First-principles data

formula	space group	case	method	remark	result
Co3Zn2	P3m1	Al substituting for Co (site 3 of 6), 16.7% Al	PBEsol	doubtful	total magnetization of the cell 6.124 Bohr magnetons
Tl2O	R-3m	2D sheet, 1 layer	PBE+D3(BJ)	-	VBM depth below vacuum 4.77 eV
AgCuAl	P3m1	-	LAK	doubtful: the k-mesh, or the interpolation on it, may be too coarse	near-Fermi-level density of states (DOS, window half-width ≈ 0.4 eV) 0.279 states/eV per atom
hcp Ag	P6_3/mmc	-	SCC-DFTB (tight binding)	-	near-Fermi-level density of states (DOS, window half-width ≈ 0.2 eV) 0.344 states/eV per atom; Fermi velocity averaged over the Fermi surface 11.48 10⁵ m/s